First-principles data

1. Sb2SeTe2, sheet, uniaxial Δa/a_0 = +2%, with a the shortest lattice vector: HSE06@PBE valence band maximum below the vacuum level 5.29 eV
2. InGaS2, sheet, on the lattice of InGaSe2: revTPSS (remark: doubtful) valence band maximum below the vacuum level 6.26 eV
3. SnSSe, sheet, biaxial in-plane strain ε = -1.2%: rev-vdW-DF2 (remark: doubtful) valence band maximum below the vacuum level 6.06 eV
4. vanadium disulfide (VS2), sheet: RPBE valence band maximum below the vacuum level 5.80 eV
5. WMoS3Se, sheet: DFT-r2SCAN (remark: doubtful) valence band maximum below the vacuum level 6.05 eV
6. hafnium disulfide (HfS2), sheet: DFT-PBE valence band maximum below the vacuum level 6.42 eV
7. GaS, sheet, -1.5% biaxial strain in its plane: DFT-PBEsol valence band maximum below the vacuum level 6.34 eV
8. MoSSe, sheet, biaxial in-plane strain ε = -2%: PBE0@PBE valence band maximum below the vacuum level 6.05 eV
9. Cd2SSe, sheet, using the Sn2SSe cell parameters: DFT-PBEsol valence band maximum below the vacuum level 5.41 eV
10. WMoS4, sheet: DFT-r2SCAN valence band maximum below the vacuum level 6.02 eV
11. CaI2, sheet: vdW-DF-cx valence band maximum below the vacuum level 6.47 eV
12. ScTeCl, sheet, using the GaTeCl cell parameters: DFT-PBE valence band maximum below the vacuum level 7.16 eV